Compound & Symmetry & System & Method & Remark & Isotropic ¹⁷⁷Hf hyperfine coupling a [MHz] & Axial ¹⁷⁷Hf hyperfine coupling b (A∥ = a + 2b) [MHz] \\
\hline
monoclinic HfO2 & P21/c & S on O's site next to Ti on Hf's site, charge -1, spin 1/2, on the O site with 3 Hf at a mean 2.08 Å, about C1 symmetry, nucleus: Hf with 7 O at 2.04 to 2.25 Å, 3.24 Å from the atom with the most spin & r2SCAN on HSE06 geometries & hardly checked against measurements for such a metal; the isotropic part lacks core polarization & 7.86 & -0.29 \\